Calculated properties

monoclinic SnH₂F₄ (Cc)
functional: r²SCAN+rVV10
effective mass of electrons: 1.60 mₑ